Simulation summary

Within rev-vdW-DF2//r2SCAN+rVV10, the reaction [C4H12NSi]* + RuCpEt(CO)2 → [C4H12NSi]Ru(C5H5)Et(CO)* + CO (RuCpEt(CO)2 = dicarbonyl(cyclopentadienyl)(ethyl)ruthenium) at a full inhibitor layer of bis(dimethylamino)dimethylsilane (bound by SiMe2(NMe2)2 + H* → SiC4H12N* + C2H7N; 2.1 per nm²), less one molecule per cell, on amorphous SiO<sub>2</sub> with 4.1×10¹⁴ OH/cm² (1.45 nm² cell) (remark: not checked against measurements; one patch of a glass that a learned potential made; the reference layer relaxed to a lower form; the slab has a lower form) is found to have a reaction energy with the products still adsorbed, referenced to the separated reactants of 1.25 eV and a reaction energy between isolated reactants and isolated products of 1.43 eV.
The reaction [C6H6N]H* + Ru(EtCp)2 → [C6H6N]Ru(EtCp)* + EtCpH (Ru(EtCp)2 = bis(ethylcyclopentadienyl)ruthenium) at a full inhibitor layer of aniline (bound by aniline → aniline*; 3.3 per nm²) on a-HfO<sub>2</sub> with 6.7 F/nm² (1.19 nm² cell, gas at 10 Pa) was studied in transition-state theory on rev-vdW-DF2//r2SCAN+rVV10 (remark: not checked against measurements; a higher saddle may lie on the way; a spectator ligand has slipped on or left its metal; one patch of a glass that a learned potential made; the slab has a lower form; with estimated vibrations), where its log10 of the site-normalized net reaction rate in s⁻¹ at 150 °C, with competing channels neglected equals -43.5, its log10 of the site-normalized net reaction rate in s⁻¹ at 250 °C, with competing channels neglected equals -35.4 and its log10 of the site-normalized net reaction rate in s⁻¹ at 350 °C, with competing channels neglected equals -29.9.
MoCl5 adsorbed on a full inhibitor layer of methanesulfonic acid (bound by MeSO3H → CH3SO3* + ½ H2; 5.6 per nm²), less one molecule per cell, on clean (100) surface of TiN (1.78 nm² cell) was studied in transition-state theory on r2SCAN+rVV10 (remark: not checked against measurements; each molecule is taken to wait as the bound ion; the adsorbed precursor is ionized, so this holds only at about one per cell; with estimated vibrations), where its k<sub>B</sub> T² d ln k<sub>des</sub>/dT for molecular desorption at 400 °C equals 1.47 eV, its lg(A/s⁻¹) for desorption of the undissociated molecule, T = 400 °C equals 16.8, its base-10 logarithm of the rate constant for desorption of the intact molecule in s⁻¹ at 250 °C equals 2.7, its base-10 logarithm of the rate constant for desorption of the intact molecule in s⁻¹ at 400 °C equals 5.9 and its base-10 logarithm of the rate constant for desorption of the intact molecule in s⁻¹ at 550 °C equals 7.8.